Calculated properties

When monoclinic C6H4BCl3N2Se (C2/m, no. 12) (at 1.5 GPa) is calculated with TASK, the conduction-band effective mass is 2.61 m_0.
When rhombohedral NbW (R-3m, no. 166) is calculated with DFT-r2SCAN, the calculated density is 13.24 g cm⁻³, the mean nearest-neighbour (NN) spacing is 2.803 angstrom, the cell length a is 2.803 angstrom, the unit-cell parameter c is 15.30 angstrom and the minimum W–neighbor distance d_min is 2.803 angstrom.
We ran DFT-PBEsol on orthorhombic aluminum telluride (Imm2, no. 44) and found that its cell volume per atom is 31.1 Å3/atom.
When monoclinic C4H6P10 (P2_1/c, no. 14) is calculated with HSE06+D3(BJ), the calculated minimum direct energy gap is 0.718 eV.
We ran r2SCAN+D3(BJ) on trigonal PtHf2S4Te2 (P3m1, no. 156) and found that its calculated density is 7.274 g cm⁻³, its mean nearest-neighbour (NN) spacing is 2.568 angstrom, its cell length a is 3.719 angstrom, its unit-cell parameter c is 17.83 angstrom and its mean bond length between the Pt site and its 3 nearest neighbours is 2.466 angstrom.
We ran TM on rhombohedral Ag3NiCo4 (R-3m, no. 166) (on the lattice of Co4NiCu3) and found that its N(E) within ~0.2 eV of E_F is 0.759 states/eV per atom, its spin polarization ratio near the Fermi energy is -68.41 % and its largest local spin magnetic moment μ_spin is 1.661 μ_B.
When Ag12CuAu (Cmmm) (+1% uniaxial strain along [100]) is calculated with EAM (force field), the cell volume per atom is 16.8 Å3/atom.
When monoclinic YBa5O6 (C2/m, no. 12) is calculated with DFT-PBEsol, the N(E) within ~0.4 eV of E_F is 0.177 states/eV per atom.